bimolecular gas-phase exchange ScBr3 + SiH2Cl2 → ScBr2Cl + SiH2BrCl
functional: PW6B95-D3(BJ)//ωB97X-D3(BJ)
remark: not checked against measurements
enthalpic barrier at 298 K from infinitely separated reactants along the singlet reaction path: 6.4 kJ/mol

Al(EtCp)(CH3)2 adsorbed on Al/Ir-terminated IrAl(110)
functional: optB88-vdW//rev-vdW-DF2
remark: the same calculation in rev-vdW-DF2 missed its lab check
adsorption energy E_ads (negative = bound): -2.86 eV
E_form (ref. Al(s), CH4(g), H2(g)): 5.14 eV

isolated system of one neutral magnesium atom and one neutral molybdenum atom, energies in the center-of-mass system, classical scattering by the repulsive branch of the lowest state identified
functional: scalar-relativistic Hartree-Fock
remark: not checked against measurements
momentum-transfer cross section at 100 eV: 3.78 Å²
momentum-transfer cross section at 300 eV: 2.10 Å²
momentum-transfer cross section at 1000 eV: 1.01 Å²
momentum-transfer cross section at 3000 eV: 0.476 Å²

the aqueous cleavage of the Si-N bond of Si(NH2)3-NH2 (a cluster model of silicon nitride) by water (helped by NH4⁺), 3 further explicit waters, etchant at 1 mol/L, associative path
functional: ωB97M-V/SMD//B3LYP-D4
remark: this method missed its lab check
electronic energy of the reactant complex relative to the isolated reactants: -52.8 kJ/mol
electronic energy of the first transition state (Si–O bond formation with hydrogen transfer) with respect to the isolated reactants: -25.4 kJ/mol
electronic energy change on forming the intermediate adduct from the isolated reactants: -87.1 kJ/mol
ΔE_elec of the Si–N bond-breaking transition state TS2 vs. separated reactants: -65.8 kJ/mol
E_elec(PC) rel. to isolated reactants: -154.2 kJ/mol

amorphous In-Ga-Zn oxide (In:Ga:Zn = 1:4:1), O atom (of a hydroxyl; neighbours Ga at 2.01 Å (which has 5 O), Ga at 2.11 Å (6 O), In at 2.25 Å (5 O); H at 0.991 Å; 0.99 Å from the defect) at an O vacancy holding two H (charge +2; as one H on metal and a hydroxyl; the missing O was bonded to 3 Ga; nearest metals Ga at 1.8 Å, Ga at 2.4 Å, Ga at 2.8 Å, Ga at 2.9 Å and Ga at 3.1 Å)
functional: HSE06 on r2SCAN geometries
remark: such values missed their lab check; a learned potential made the glass
electric quadrupole coupling constant C_Q of the O-17 nucleus: -3.93 MHz
asymmetry parameter η of the electric field gradient tensor: 0.66

amorphous In-Ga-Zn-O (In:Ga:Zn = 4:2:3), O atom (bonded to 1 In and 2 Zn; to 1 In, 1 Ga and 2 Zn without the defect; 2.80 Å from the defect) at an O vacancy holding one H (charge +1; as H on metal; the missing O was bonded to 1 In, 1 Ga and 1 Zn; nearest metals Ga at 1.9 Å, Zn at 2.3 Å, In at 2.6 Å, Zn at 3.0 Å and In at 3.5 Å)
functional: LAK on r2SCAN geometries
remark: such values missed their lab check; a learned potential made the glass
electric quadrupole coupling constant C_Q of the O-17 nucleus: 3.36 MHz

In4La3Ge [I4/mcm, no. 140], r²SCAN geometry
functional: LAK
resistivity–mean free path product for transport along a, constant-λ approximation: 29.5 ×10⁻¹⁶ Ω m²
ρλ along the c axis at constant λ: 31.1 ×10⁻¹⁶ Ω m²
ρλ product (constant mean free path, from the direction-averaged conductivity): 30.0 ×10⁻¹⁶ Ω m²

amorphous HfO2 with 6.7 F per nm², ligand transfer F* + HCl → Cl* + HF, which hands Cl to a top Hf atom (originally bonded to 5 F and 1 O), 1.19 nm² cell
functional: r2SCAN+rVV10
remark: one patch of a glass that a learned potential made; the surface is metastable, as it has a lower form
bond length of the newly formed Cl–Hf bond in the product state: 2.35 Å

amorphous InGaZnO4, Ga atom (bonded to 4 O; 3.73 Å from the defect) at an O vacancy holding one H (charge -1; as H on metal; the missing O was bonded to 2 In and 1 Ga; nearest metals In at 1.9 Å, In at 2.5 Å, Ga at 3.1 Å, Ga at 3.7 Å and Ga at 3.8 Å)
functional: DFT-r2SCAN
remark: not checked against measurements; a learned potential made the glass; it may ionize in a larger cell; metals trap two of the electrons, and in HSE06 such forms are almost never as stable as charge +1; without the cell's charged background, about 0.2 eV higher per unit of positive charge; with the core hole its sign may differ
initial-state Ga 1s core-level binding energy shift relative to the Ga average in the defect-free film: -0.40 eV
ΔEB(Ga 1s, initial state) with respect to the same site in the defect-free cell: 0.05 eV

polar orthorhombic (Pca21) Hf0.5Zr0.5O2 with Sc on 6.25% of the cation sites and compensating vacancies on 1.56% of the O sites, (001) layer biaxially strained by -2%, one Hf15Zr15Sc2O63 quasirandom cell, no configurational averaging
functional: HSE06 on r2SCAN+rVV10 geometries
remark: not checked against measurements
calculated bandgap energy (counting any defect levels): 5.03 eV

first intermediate in the aqueous cleavage of the Si-O bond of Si(OH)F2-OSiH3 (a cluster model of SiO2) by water (helped by HF), 3 further explicit waters, etchant at 1 mol/L, associative path; at this point: adduct
functional: ωB97M-V/SMD//B3LYP-D4
Wiberg bond index of the Si–O bond to the leaving group: 0.70
central Si atomic charge (IAO): 1.98 e
IAO partial charge of the leaving oxygen atom: -1.03 e

Co at the coincidence interface of Ru(0001) with TiN(001), one solute atom per 1.01 nm², matched at 16:11 surface cells, rotated by 4.3°, TiN strained by 3.1% and -0.2%
functional: DFT-r2SCAN
remark: not checked against measurements; an idealized interface, with no sites tried inside the TiN
ΔE_seg for the most stable segregation site, bulk Ru substitutional reference (negative = attractive): -0.95 eV